Compound; Space group; Functional; Reflectance at 450 nm [%]; Reflectance at 550 nm [%]; Reflectance at 633 nm [%]; Reflectance at 650 nm [%]
CaIrIn; Pnma; DFT (r2SCAN); 57; 59; 57; 58